DFT results

Compound	Symmetry	Case	Functional	Result
Zr2CoCuSn2(112) surface	#122	NM calculation	r2SCAN meta-GGA	surface formation energy 1.78 J m-2
NaSrP	#189	-	r2SCAN+rVV10	average volume per atom 25.0 Å³/atom